First-principles data

AlCo3Sc2(10-10) surface [P63/mmc, #194], 4.3 Å thick film by MACE-MPA-0 (machine-learned potential) → E_surf 1.7 J/m2
Nb4SbSe8 [F-43m], (001) surface, 5.3 Å film by vdW-DF2 (remark: doubtful: it includes the strain energy of another functional's geometry) → E_surf 0.3 J/m2